With harmonic transition-state theory on optB88-vdW//rev-vdW-DF2, we obtain for the formation of Al(N(CH₃)₂)2Cl* and Ta(CH₃)₃Cl* from Al(N(CH₃)₂)2* and Ta(CH₃)₃Cl₂* on the Al termination of Al₃Ta(110) (remark: the same calculation in rev-vdW-DF2 missed its lab check on barriers; an adsorbed state has a lower form, perhaps behind a barrier; the program warned about an electronic state; a lower minimum lies just before the saddle) a log₁₀(k1/s⁻¹), forward step, per site with θ = 1 for each adsorbed reactant, T = 200 °C of 13.0, a log₁₀(k1/s⁻¹), forward step, per site with θ = 1 for each adsorbed reactant, T = 300 °C of 13.1 and a log₁₀(k1/s⁻¹), forward step, per site with θ = 1 for each adsorbed reactant, T = 400 °C of 12.8. With r²SCAN + Boltzmann transport (3- and 4-phonon and isotope scattering), we obtain for alpha-BeO (remark: not checked against measurements) a 300 K lattice thermal conductivity k⊥c of 352 W/m·K and a lattice contribution to the thermal conductivity in the c direction at room temperature of 357 W/m·K. In the lab, it shows a thermal conductivity of 240 W/(m K) (99.5% pure ceramic). With PBEsol, we obtain for the Σ9 (114)[1-10] symmetric tilt grain boundary in fcc Rh (remark: the same calculation in r2SCAN missed its lab check) a GB energy of 1.342 J m⁻². Calculations on dichlorobis(cyclopentadienyl)hafnium adsorbed on amorphous Ta2O5 with 4.7 OH per nm² (1.27 nm² cell) with transition-state theory on optB88-vdW//r²SCAN+rVV10 (remark: not checked against measurements; one patch of a glass that a learned potential made; the slab has a lower form) yield an Arrhenius activation energy of molecular desorption at 250 °C of 1.48 eV, a log10 of the rate coefficient for molecular desorption in s⁻¹ at 150 °C of 0.7, a log10 of the rate coefficient for molecular desorption in s⁻¹ at 250 °C of 4.1, a log10 of the rate coefficient for molecular desorption in s⁻¹ at 350 °C of 6.3 and a log10 of the rate coefficient for molecular desorption in s⁻¹ at 450 °C of 8.0. Calculations on atomic F adlayer on Si-terminated C54-TiSi₂(111) (1.36 nm² cell) with optB88-vdW//rev-vdW-DF2 (remark: not checked against measurements; the surface itself rearranges; may be far too high, as forms that rebuild the surface were set aside) yield an average formation energy per adsorbate at a coverage of 15.4 nm⁻², relative to gas-phase F₂ of -4.01 eV and an average formation energy per adsorbate at a coverage of 17.6 nm⁻², relative to gas-phase F₂ of -3.98 eV. With r²SCAN+rVV10, we obtain for Hf(MeCp)2Me(OMe) adsorbed on Ru(0001), with a quarter layer of O in hcp hollows (2×2) (coverage 0.57 per nm², intact) (remark: at best metastable, as a reacted form is lower in r2SCAN+rVV10) a Q_Bader(adsorbate), net of 0.23 e and a ΔΦ of -1.22 eV. Calculations on interstitial O in amorphous In-Ga-Zn oxide (In:Ga:Zn = 3:2:1) (at a site where it rests at charge 0 as a peroxide ion, with O bonded to In at 2.11 Å, In at 2.34 Å, In at 2.56 Å, and O bonded to In at 2.17 Å, In at 2.26 Å, In at 2.31 Å) with r2SCAN (remark: a learned potential made the glass; not checked against measurements, and a related check on crystals missed; the RPA puts such levels lower in energy; one site in one model; includes a lasting rearrangement of the glass) yield an E_CBM - E(0/−2) of 0.84 eV. Calculations on an unsupported 8-cation-layer ZrO₂ (100) slab cleaved from the tetragonal P42/nmc phase (indexed on a 3.6 × 3.6 × 5.2 Å cell, with 3 H2O taken up on each face per 37 Å² cell) with LDA on r²SCAN+rVV10 geometries (remark: not checked against measurements; some molecules are loosely bound and turn easily; sensitive to the arrangement of H) yield an absolute electrostatic potential energy difference between the vacuum regions on either side of the slab of 0.01 eV.